{"compound": "AlMo5", "space_group": "Cmmm", "system": "+1.5% biaxial strain in the (010) plane", "method": "r2SCAN", "N(E) within ~0.2 eV of EF [states/eV per atom]": 0.793, "elastic strain energy [meV/atom]": 7.523, "direction-averaged in-plane stress σip (positive for tension) [GPa]": 5.233}